alpha-cristobalite SiO2 (101) surface carrying 4.9 × 10¹⁴ single silanols/cm², band of the O-H stretch of OH bonded to Si (one mode per cell) at the reacting site before the step Mg-O-H* + HfCl4 → Mg-O-HfCl3* + HCl (earlier: MgCp2 binds at O-H and loses Cp as CpH, then H2O replaces the grafted group's Cp with OH, releasing CpH), 1.6 nm² cell | PBEsol (remark: such values missed their lab check in r2SCAN+rVV10; other bonds also changed, which the equation doesn't show) | harm. freq. 3621 1/cm